DFT results

the gas-phase protolysis NiCl2 + CH3C(O)OH → Ni(CH3C(O)O)Cl + HCl by transition-state theory with Eckart tunneling on ωB97M-V//ωB97X-D3(BJ) (remark: this method missed its lab check on rates; overstated, as the saddle lies below the reactants) -> log10 of the ratio of reaction rate to collision rate at 100 °C in the high-pressure limit -0.2, log10 of the ratio of reaction rate to collision rate at 200 °C in the high-pressure limit -0.8, log10 of the ratio of reaction rate to collision rate at 300 °C in the high-pressure limit -1.3, log10 of the ratio of reaction rate to collision rate at 400 °C in the high-pressure limit -1.7
gas-phase proton-transfer reaction TaBr5 + CH3SH → Ta(CH3S)Br4 + HBr by transition-state theory with Eckart tunneling on ωB97M-V//ωB97X-D3(BJ) (remark: this method missed its lab check on rates) -> log10 of the ratio of reaction rate to collision rate at 100 °C in the high-pressure limit -8.5, log10 of the ratio of reaction rate to collision rate at 200 °C in the high-pressure limit -7.8, log10 of the ratio of reaction rate to collision rate at 300 °C in the high-pressure limit -7.4, log10 of the ratio of reaction rate to collision rate at 400 °C in the high-pressure limit -7.0
gas-phase protolysis SiH(N(CH3)2)3 + HI → SiHI(N(CH3)2)2 + HN(CH3)2 by transition-state theory with Eckart tunneling on ωB97M-V//ωB97X-D3(BJ) (remark: this method missed its lab check on rates; overstated, as the saddle lies below the reactants) -> log10 of the ratio of reaction rate to collision rate at 100 °C in the high-pressure limit -3.3, log10 of the ratio of reaction rate to collision rate at 200 °C in the high-pressure limit -3.6, log10 of the ratio of reaction rate to collision rate at 300 °C in the high-pressure limit -3.8, log10 of the ratio of reaction rate to collision rate at 400 °C in the high-pressure limit -4.0
homogeneous gas-phase silylation step Pt(CH3)2(CO)2 + Si2H6 → Pt(SiH3)(CH3)(CO)2 + SiH3CH3 by transition-state theory with Eckart tunneling on ωB97M-V//ωB97X-D3(BJ) (remark: not checked against measurements; a far lower saddle may exist) -> log10 of the ratio of reaction rate to collision rate at 100 °C in the high-pressure limit -18.0, log10 of the ratio of reaction rate to collision rate at 200 °C in the high-pressure limit -15.5, log10 of the ratio of reaction rate to collision rate at 300 °C in the high-pressure limit -13.9, log10 of the ratio of reaction rate to collision rate at 400 °C in the high-pressure limit -12.7
the gas-phase protolysis InCp + CH3SH → In(CH3S) + CpH by transition-state theory with Eckart tunneling on ωB97M-V//ωB97X-D3(BJ) (remark: this method missed its lab check on rates) -> log10 of the ratio of reaction rate to collision rate at 100 °C in the high-pressure limit -13.9, log10 of the ratio of reaction rate to collision rate at 200 °C in the high-pressure limit -12.0, log10 of the ratio of reaction rate to collision rate at 300 °C in the high-pressure limit -10.7, log10 of the ratio of reaction rate to collision rate at 400 °C in the high-pressure limit -9.7
gas-phase reaction HfCp2Cl2 + cyclo[NHSiH2NHSiH2] → Hf(NHSiH2NHSiH2(cyclo[CHCHCHCHCH]))CpCl2, second reactant: a molecular model of a silazane ring of two Si; surface modeled: silicon nitride by transition-state theory with Eckart tunneling on ωB97M-V//ωB97X-D3(BJ) (remark: not checked against measurements; another of the model's groups binds in the highest saddle, which may lie too low; a structure keeps a stray imaginary mode; part of the path wasn't followed, so the barrier may be higher) -> log10 of the ratio of reaction rate to collision rate at 100 °C in the high-pressure limit -18.4, log10 of the ratio of reaction rate to collision rate at 200 °C in the high-pressure limit -16.0, log10 of the ratio of reaction rate to collision rate at 300 °C in the high-pressure limit -14.4, log10 of the ratio of reaction rate to collision rate at 400 °C in the high-pressure limit -13.3
gas-phase oxidative addition Rh(EtCp) + CH3OH → RhH(CH3O)(EtCp) by transition-state theory with Eckart tunneling on ωB97M-V//ωB97X-D3(BJ) (remark: this method missed its lab check on rates; needs a change of spin, so may be far slower; another path, which needs no crossing of spins, may set the rate; may be far slower at low pressure) -> log10 of the per-collision reaction probability for the singlet pathway at 100 °C in the high-pressure limit -8.1, log10 of the per-collision reaction probability for the singlet pathway at 200 °C in the high-pressure limit -7.9, log10 of the per-collision reaction probability for the singlet pathway at 300 °C in the high-pressure limit -7.6, log10 of the per-collision reaction probability for the singlet pathway at 400 °C in the high-pressure limit -7.5
the gas-phase reaction Ru(cymene) + C6H5OH → RuH(OC6H5)(cymene), second reactant: a molecular model of a phenolic hydroxyl; surface modeled: an oxidised carbon mask, or a resist; cymene: p-cymene by transition-state theory with Eckart tunneling on ωB97M-V//ωB97X-D3(BJ) (ωB97X-V for some structures) (remark: not checked against measurements; another of the model's groups binds in the highest saddle, which may lie too low; needs a change of spin, so may be far slower; another path, which needs no crossing of spins, may set the rate; overstated, as the saddle lies below the reactants) -> log10 of the per-collision reaction probability for the singlet pathway at 100 °C in the high-pressure limit -0.4, log10 of the per-collision reaction probability for the singlet pathway at 200 °C in the high-pressure limit -1.8, log10 of the per-collision reaction probability for the singlet pathway at 300 °C in the high-pressure limit -2.8, log10 of the per-collision reaction probability for the singlet pathway at 400 °C in the high-pressure limit -3.6